Computed values

r2SCAN+D3(BJ) run on orthorhombic YBO2Se (#36) (remark: doubtful) finished: orientationally averaged effective hole mass (harmonic average) = 0.731 mₑ